{"compound": "orthorhombic Ti5Sb", "space_group": "Cmmm, No. 65", "method": "r²SCAN", "shear modulus μ [GPa]": 50.7, "Young's modulus E [GPa]": 132, "Poisson's ratio (μ)": 0.30, "density ρ [g/cm³]": 5.61, "bulk modulus (K) [GPa]": 110, "universal anisotropy index (5G_V/G_R + K_V/K_R − 6)": 2.7}